According to r2SCAN, 197Au Mössbauer spectroscopy of AuZr2Sb3 [No. 115] has an Au Mössbauer ΔEQ of 2.18 mm/s, an Au-site Vzz of 20.5 ×10²¹ V/m² and a quadrupole asymmetry parameter for gold of 0.00.